BeCdSe2 (Cm), (010) in-plane biaxial strain of -2.25%; r2SCAN; longest distance from Cd to its first shell of neighbours: 2.616 Å; strain normal to the (010) plane: 1.929 %
VMo3Cu4Al4 (I4mm), external pressure of 4 GPa; r²SCAN+SOC; density of states within about 0.4 eV of the Fermi level: 0.442 states/eV per atom